{"compound": "cubic Hf3SiO8", "space_group": "P-43m, no. 215", "method": "the Bethe-Salpeter equation (on r²SCAN's bands)", "BSE binding energy of the lowest singlet exciton [eV]": 0.839, "exciton singlet–triplet splitting [meV]": 32.2, "f_osc (first bright exciton, optimal polarization) [per nm³]": 0.249, "total oscillator strength of the lowest bright exciton [per nm³]": 0.25, "energy spacing from the lowest singlet exciton (S_1) to the first nondark one [meV]": 28, "E(first bright exciton) − E(S_1) [meV]": 28}
{"compound": "rock-salt SrTe", "space_group": "Fm-3m", "method": "the Bethe-Salpeter equation (on r²SCAN's bands)", "BSE binding energy of the lowest singlet exciton [eV]": 0.215, "exciton singlet–triplet splitting [meV]": 58.9, "f_osc (first bright exciton, optimal polarization) [per nm³]": 3.5, "total oscillator strength of the lowest bright exciton [per nm³]": 3.54, "energy spacing from the lowest singlet exciton (S_1) to the first nondark one [meV]": 14, "E(first bright exciton) − E(S_1) [meV]": 14}
{"compound": "Ca6TiO8", "space_group": "Fm-3m", "method": "the Bethe-Salpeter equation (on r²SCAN's bands)", "BSE binding energy of the lowest singlet exciton [eV]": 1.528, "exciton singlet–triplet splitting [meV]": 117.8, "f_osc (first bright exciton, optimal polarization) [per nm³]": 1.1, "total oscillator strength of the lowest bright exciton [per nm³]": 1.10, "energy spacing from the lowest singlet exciton (S_1) to the first nondark one [meV]": 123, "E(first bright exciton) − E(S_1) [meV]": 123}
{"compound": "monoclinic Ti3SnO8", "space_group": "P2, no. 3", "method": "the Bethe-Salpeter equation (on r²SCAN's bands)", "BSE binding energy of the lowest singlet exciton [eV]": 0.494, "exciton singlet–triplet splitting [meV]": 49.2, "f_osc (first bright exciton, optimal polarization) [per nm³]": 4.4, "total oscillator strength of the lowest bright exciton [per nm³]": 1.46, "energy spacing from the lowest singlet exciton (S_1) to the first nondark one [meV]": 0.000, "E(first bright exciton) − E(S_1) [meV]": 0.000}
{"compound": "CsTeF5", "space_group": "Pnma", "method": "the Bethe-Salpeter equation (on r²SCAN's bands)", "BSE binding energy of the lowest singlet exciton [eV]": 2.033, "exciton singlet–triplet splitting [meV]": 1085.4, "f_osc (first bright exciton, optimal polarization) [per nm³]": 2.8, "total oscillator strength of the lowest bright exciton [per nm³]": 0.95, "energy spacing from the lowest singlet exciton (S_1) to the first nondark one [meV]": 203, "E(first bright exciton) − E(S_1) [meV]": 203}
{"compound": "orthorhombic SrCaTi2O6", "space_group": "Cmcm, no. 63", "method": "the Bethe-Salpeter equation (on r²SCAN's bands)", "BSE binding energy of the lowest singlet exciton [eV]": 0.438, "exciton singlet–triplet splitting [meV]": 21.0, "energy spacing from the lowest singlet exciton (S_1) to the first nondark one [meV]": 249, "E(first bright exciton) − E(S_1) [meV]": 249}
{"compound": "rhombohedral Rb2Sn(OH)6", "space_group": "R-3, no. 148", "method": "the Bethe-Salpeter equation (on r²SCAN's bands)", "BSE binding energy of the lowest singlet exciton [eV]": 0.910, "exciton singlet–triplet splitting [meV]": 361.9, "f_osc (first bright exciton, optimal polarization) [per nm³]": 4.684, "total oscillator strength of the lowest bright exciton [per nm³]": 1.56, "energy spacing from the lowest singlet exciton (S_1) to the first nondark one [meV]": 158, "E(first bright exciton) − E(S_1) [meV]": 158}
{"compound": "trigonal ZrP2O6F2", "space_group": "P-3m1, no. 164", "method": "the Bethe-Salpeter equation (on r²SCAN's bands)", "BSE binding energy of the lowest singlet exciton [eV]": 1.530, "exciton singlet–triplet splitting [meV]": 36.5, "f_osc (first bright exciton, optimal polarization) [per nm³]": 1.38, "total oscillator strength of the lowest bright exciton [per nm³]": 0.92, "energy spacing from the lowest singlet exciton (S_1) to the first nondark one [meV]": 563, "E(first bright exciton) − E(S_1) [meV]": 563}
{"compound": "Sc2Ge2O7", "space_group": "Fd-3m", "method": "the Bethe-Salpeter equation (on r²SCAN's bands)", "BSE binding energy of the lowest singlet exciton [eV]": 0.898, "exciton singlet–triplet splitting [meV]": 21.8, "f_osc (first bright exciton, optimal polarization) [per nm³]": 0.5, "total oscillator strength of the lowest bright exciton [per nm³]": 0.49, "energy spacing from the lowest singlet exciton (S_1) to the first nondark one [meV]": 161, "E(first bright exciton) − E(S_1) [meV]": 161}
{"compound": "CsBrF4", "space_group": "Immm", "method": "the Bethe-Salpeter equation (on r²SCAN's bands)", "BSE binding energy of the lowest singlet exciton [eV]": 3.593, "exciton singlet–triplet splitting [meV]": 823.2, "f_osc (first bright exciton, optimal polarization) [per nm³]": 1.06, "total oscillator strength of the lowest bright exciton [per nm³]": 0.35, "energy spacing from the lowest singlet exciton (S_1) to the first nondark one [meV]": 2174, "E(first bright exciton) − E(S_1) [meV]": 2240}
{"compound": "monoclinic Sr3CaTi4O12", "space_group": "C2, no. 5", "method": "the Bethe-Salpeter equation (on r²SCAN's bands)", "BSE binding energy of the lowest singlet exciton [eV]": 0.424, "exciton singlet–triplet splitting [meV]": 34.0}
{"compound": "triclinic SrZn(OH)4·H2O", "space_group": "P-1, no. 2", "method": "the Bethe-Salpeter equation (on r²SCAN's bands)", "BSE binding energy of the lowest singlet exciton [eV]": 0.950, "exciton singlet–triplet splitting [meV]": 282.4, "f_osc (first bright exciton, optimal polarization) [per nm³]": 2.717, "total oscillator strength of the lowest bright exciton [per nm³]": 0.91, "energy spacing from the lowest singlet exciton (S_1) to the first nondark one [meV]": 0.000, "E(first bright exciton) − E(S_1) [meV]": 0.000}
{"compound": "tetragonal Y2Hf2O5Se2", "space_group": "I4/mmm, no. 139", "method": "the Bethe-Salpeter equation (on r²SCAN's bands)", "BSE binding energy of the lowest singlet exciton [eV]": 0.213}
{"compound": "tetragonal Pb2OF2", "space_group": "P42/nmc, no. 137", "system": "gap: HSE06", "method": "the Bethe-Salpeter equation (on r²SCAN's bands)", "BSE binding energy of the lowest singlet exciton [eV]": 0.444, "E(first bright exciton) − E(S_1) [meV]": 0.000, "energy spacing from the lowest singlet exciton (S_1) to the first nondark one [meV]": 0.000, "total oscillator strength of the lowest bright exciton [per nm³]": 2.41, "f_osc (first bright exciton, optimal polarization) [per nm³]": 3.6, "exciton singlet–triplet splitting [meV]": 206.5}
{"compound": "monoclinic SrAl4O7", "space_group": "C2/c, no. 15", "method": "the Bethe-Salpeter equation (on r²SCAN's bands)", "BSE binding energy of the lowest singlet exciton [eV]": 0.732, "f_osc (first bright exciton, optimal polarization) [per nm³]": 1.0, "total oscillator strength of the lowest bright exciton [per nm³]": 0.34, "energy spacing from the lowest singlet exciton (S_1) to the first nondark one [meV]": 0.000, "E(first bright exciton) − E(S_1) [meV]": 0.000}
{"compound": "monoclinic Bi2(SeO3)2(SeO4)", "space_group": "C2/c, no. 15", "method": "the Bethe-Salpeter equation (on r²SCAN's bands)", "BSE binding energy of the lowest singlet exciton [eV]": 0.682, "exciton singlet–triplet splitting [meV]": 530.9, "f_osc (first bright exciton, optimal polarization) [per nm³]": 1.6, "total oscillator strength of the lowest bright exciton [per nm³]": 0.54, "energy spacing from the lowest singlet exciton (S_1) to the first nondark one [meV]": 0.000, "E(first bright exciton) − E(S_1) [meV]": 30}